First-principles data

We ran SG4 on Pd5AgZn4 (P4/mmm) and found that its DOS within ~0.2 eV of E_F is 0.244 states/eV per atom. We ran HSE06 on a (1 0 0)-oriented CaGa2Al2 surface (P4/nmm, No. 129) (8.6 Å thick) and found that its computed VBM–CBM gap is 0.0 eV. We ran HSE06 on a neutral O vacancy (next to 4 Mg and 2 Ni) in Mg5Ni3O8 (R-3m) (32-atom cell) (remark: doubtful: the moment doesn't fit the electron count, so bands are partly filled on this k-mesh) and found that its computed largest energy gap near the Fermi level is 1.404 eV, its computed energy of the lowest unoccupied state relative to the highest occupied state is 0.000 eV, its total spin moment per cell is 10.5 Bohr magnetons and its maximum atom-resolved spin moment is 1.704 Bohr magnetons. When a (11-20)-oriented Mg2CdZnO4 surface (P3m1, No. 156) (8.3 Å thick) is calculated with LDA, the ionization energy is 5.8 eV. We ran r2SCAN on Y5RuAg4 (P4/mmm, No. 123) and found that its average volume per atom is 23 Å^3/atom. When a (0 1 0)-oriented barium zincate surface (Pna2_1, No. 33) (11.0 Å thick) is calculated with r2SCAN, the surface energy is 0.6 J/m². We ran r2SCAN on a (11-20)-oriented TiPdGe surface (P6_3mc, No. 186) (4.2 Å thick) and found that its WF is 4.5 eV. We ran r2SCAN on the (100) surface of CoPdNi (C2/m) (15.9 Å film) and found that its surface energy is 1.9 J/m². When Pb2Sn2Se3Te (Amm2, No. 38) is calculated with rMGGAC, the directionally averaged hole effective mass (harmonic mean) is 0.115 m_0. When a Cu substitutional on Mn in tetragonal potassium manganese fluoride (I4/mcm, No. 140) (1/8 substitution) is calculated with PBEsol, the total spin moment per cell is 4 Bohr magnetons and the maximum atom-resolved spin moment is 4.252 Bohr magnetons. We ran HSE06 on a (1 0 1)-oriented Hf5VRu4 surface (P4/mmm, No. 123) (12.6 Å thick) (remark: not the ground state; doubtful: it includes the strain energy of another functional's geometry) and found that its surface energy is 2.8 J/m². We ran r2SCAN on the neutral La vacancy in CsCl-type LaTl (Pm-3m, No. 221) (calculated in a cell of 32 atoms) and found that its DOS within ~0.4 eV of E_F is 0.786 states/eV per atom. We ran PBEsol on the neutral Ga vacancy in Ca2LaGa6 (P-31m, No. 162) (calculated in a cell of 54 atoms) and found that its mean outward relaxation of the nearest neighbours around the defect is -0.089 Å and its maximum host-atom displacement is 0.096 Å. When a Ru substitutional on Co in BaLa2Co (R3m, No. 160) (1/7 substitution) is calculated with r2SCAN, the substitution energy E_sub is -0.9 eV. When a (0 1 0)-oriented Ca5MnP4 surface (Cm, No. 8) (4.0 Å thick) is calculated with r²SCAN+rVV10 (remark: not the ground state; doubtful: it includes the strain energy of another functional's geometry), the surface energy is 0.8 J/m². When an Ag substitutional on Zn (site 3 of 3) in La2CuZn4Ga3 (C222, No. 21) (1/12 substitution) is calculated with PBEsol, the substitution energy E_sub is 0.3 eV.